3C-SiC [F-43m], Bi on C's site, charge +1, no free-carrier scattering, 1e20 defects/cm³; PBEsol (partly with r2SCAN force constants) + T-matrix and Boltzmann transport (remark: the same calculation in r2SCAN missed its lab check on dopants that give free carriers; the defect's scattering is probably a little low); k_L (T = 300 K, boundary scattering length 20 nm) 27.9 W/m-K; k_L (T = 300 K, boundary scattering length 100 nm) 59.1 W/m-K; k_L (T = 300 K, boundary scattering length 1000 nm) 90.3 W/m-K